1. tetragonal Ca2PtAu3Ga4 in P-4m2, No. 115: r2SCAN interband ε2 (3 eV) 5.3, interband ε2 (5 eV) 5.9
2. tetragonal CsCuPS4 in I4/mcm, No. 140: HSE06 sizes of the largest moments within atomic spheres (Cu) 0.46 μB
3. hexagonal BaTl2 in P6_3/mmc, No. 194: r2SCAN states at the Fermi level 0.12 per eV per atom
4. rhombohedral Ni3Mn3S8 in R-3m, No. 166: r2SCAN magnetisation 0.37 T, spin polarisation at Fermi level 11 %
5. monoclinic thorium(IV) selenite in P2_1/c, No. 14: r2SCAN electrons per atom (filled shells, Th 6d) 1.4, band centre from the valence band top (filled shells, Th 6d) -3.71 eV, electrons per atom (filled shells, Th 5f) 0.6, band centre from the valence band top (filled shells, Th 5f) -2.37 eV, electrons per atom (filled shells, Se 4p) 2.1, band centre from the valence band top (filled shells, Se 4p) -4.72 eV
6. monoclinic NiBi2 in C2/m, No. 12: r2SCAN nearest neighbours (Ni–Ni) 2.61 Å, nearest neighbours (Ni–Bi) 2.72 Å
7. tetragonal MgHfN2 in I4_1/amd, No. 141: r2SCAN mean electron mass 0.28 electron masses
8. tetragonal NbW in P4/nmm, No. 129: r2SCAN states at the Fermi level 0.56 per eV per atom